HSE06 hybrid DFT predicts that an O vacancy occupied by a single H atom in a-InGaZnO4 (average, 4 sites, each with 3 In + 1 Zn around it) (remark: a learned potential made the glass; not checked against measurements; in r2SCAN it would probably ionise first at some sites) has a minimum one-step migration barrier of H from a metal cation to a lattice oxygen, giving OH, in the +1 charge state of 1.26 eV and a lowest single-jump barrier, M–H → M′–H, charge +1 of 2.46 eV.